Computed values

Crystal, Symmetry, Case, Theory, Remark, Result
rock salt magnesium monoxide, -, "As atom occupying a Mg lattice site (As_Mg), site fraction 1/27", PBEsol+SOC, doubtful, net spin magnetic moment per cell 0.395 μ_B; maximum local spin moment 0.131 μ_B; largest magnitude of the atomic orbital moment μL 0.187 μ_B
cubic CuInGa4O8, F-43m, "neutral missing O atom (V_O) (next to 3 Ga and 1 In), 28-atom simulation cell", r2SCAN+rVV10, -, DOS near EF (about ±0.4 eV) 0.364 states/eV per atom; net spin magnetic moment per cell 0.000 μ_B; maximum local spin moment 0.000 μ_B